Task: estimate the transition-state theory on rev-vdW-DF2//r²SCAN+rVV10 result for the reaction PhNMe2 → C8H10N* + H* (by C-H scission; PhNMe2 = N,N-dimethylaniline) on clean Mo(110) surface (1.12 nm² supercell, gas pressure 10 Pa) (remark: this method missed its lab check on sticking probabilities).
Answer: log10(net TOF / s⁻¹) at 150 °C, without competing reactions 4.2, log10(net TOF / s⁻¹) at 250 °C, without competing reactions 4.3, log10(net TOF / s⁻¹) at 350 °C, without competing reactions 4.3 and log10(net TOF / s⁻¹) at 450 °C, without competing reactions 4.3

Q: What does B2GP-PLYP-D3(BJ)//ωB97X-D3(BJ) give for the electron-induced loss of a singly charged chlorine cation from gas-phase ReOCl$_{3}$ leaving neutral ReOCl$_{2}$ and 2 free electrons (remark: not checked against measurements)?
A: The thermochemical threshold at 0 K is 16.00 eV.

Q: What does scalar-relativistic CCSD(T) give for an isolated pair of neutral Mo and Te atoms (lowest electronic state found, spin-unrestricted) (remark: unlike r2SCAN's)?
A: The net number of unpaired electrons at 1 Å is 0.00, the net number of unpaired electrons at 1.1 Å is 0.00, the net number of unpaired electrons at 1.5 Å is 2, the net number of unpaired electrons at 1.6 Å is 2, the net number of unpaired electrons at 1.8 Å is 2 and the net number of unpaired electrons at 2 Å is 2.

Q: What does PBEsol ΔSCF on r²SCAN+rVV10 geometries give for a C atom (in C3H7Cl2Si; bonded to 2 H, C and Si) of the adsorbed product of the step O-H* + Si(nPr)Cl3 → O-Si(nPr)Cl2* + HCl on α-cristobalite SiO2(101) with 4.9 single silanols per nm² (coverage 0.61 per nm²) (remark: its lab check passed, but had no case like this; the product may have lower forms)?
A: The C 1s core-electron binding energy (CEBE) from the adsorbate-free substrate's vacuum level on a scale anchored to one measured line is 290.25 eV.

Q: What does r²SCAN with HSE06 band edges give for $\mathrm{Rh_{Hf}}$ in m-HfO$_{2}$ (growth conditions chosen to minimise the dopant's formation energy, chemical potentials of -0.32 eV (Rh) and -8.85 eV (Hf) referenced to the elements) (remark: not checked against measurements)?
A: The E$_{form}$ at the VBM (q = +2) is 0.07 eV, the E$_{form}$ at the VBM (q = +1) is 0.59 eV, the E$_{form}$ at the VBM (q = 0) is 1.76 eV, the E$_{form}$ at the VBM (q = -1) is 3.71 eV, the E$_{form}$ at the VBM (q = -2) is 7.84 eV and the E$_{form}$ at the VBM (q = -3) is 11.93 eV.

Q: What does r²SCAN ΔSCF give for a hydroxyl's O at interstitial H (charge -1; with two electrons trapped on metals) in amorphous In-Ga-Zn oxide (In:Ga:Zn = 1:3:2) (remark: a learned potential made the glass; some sites may ionize in a larger cell; some sites include a lasting rearrangement of the glass; most sites are probably less stable than at charge +1)?
A: The O 1s XPS BE shift variability between sites (1 SD, n = 21) is 0.46 eV.

Task: estimate the ωB97X-D3(BJ) result for SiH$_{2}$Cl$_{2}$ + H$_{2}$O$_{2}$ → SiHCl$_{2}$OOH + H$_{2}$ (gas-phase protonolysis).
Answer: Si–O internuclear separation for the new bond in the first-listed product 1.66 Å, Mayer's bond order for the new silicon-oxygen bond in the first-listed product 1.22, partial atomic charge (Hirshfeld) on Si in product 1 0.39 e, interatomic distance for the second product's new H-H bond 0.76 Å and bond order (Mayer) of the H-H bond created in the second product 1.00

Task: estimate the ωB97M-V//PBE0-D3(BJ) result for the gas-phase reaction La(hmds)3 → La(hmds)2 + hmds (hmds: bis(trimethylsilyl)amido) (remark: not checked against measurements).
Answer: bond dissociation enthalpy at 298 K 503.8 kJ mol⁻¹, reaction Gibbs free energy at 298 K and 1 bar 431 kJ mol⁻¹, reaction Gibbs free energy at 500 K and 1 bar 378 kJ mol⁻¹ and reaction Gibbs free energy at 700 K and 1 bar 326 kJ mol⁻¹